Calculations on a nearest-neighbor v_Se–Cl_Se pair in 2H-WSe2 (2H polytype, at the measured lattice, charge +1, atom: Se with 3 W at 2.52 to 2.53 Å and 1 Cl at 3.25 Å, 3.2 Å from the defect) with PBEsol ΔSCF on r²SCAN geometries (remark: such values missed their lab check, which had only other elements) yield a Se 3d binding energy shift with respect to the pristine bulk of 0.46 eV.

Calculations on Ge on Si's site next to Se on Si's site in diamond cubic Si (Fd-3m) (charge +2, atom: Se with 3 Si at 2.49 Å and 1 Ge at 2.62 Å, part of the defect) with r²SCAN ΔSCF (remark: such values missed their lab check, which had only other elements; one k-point can split like atoms by about 0.3 eV; less sure, as charge may have moved towards the hole) yield a Se 3d core-level binding energy shift relative to substitutional Se on the Si site in charge state 0 of 1.23 eV and a final-state screening term in ΔE_B(Se 3d) relative to Se_Si(q = 0) of 0.10 eV.